DFT results

## zinc-blende GaN in F-43m, no. 216
MACE-MPA-0 (machine-learned potential) results
E − E_WZ: 12.98 meV atom⁻¹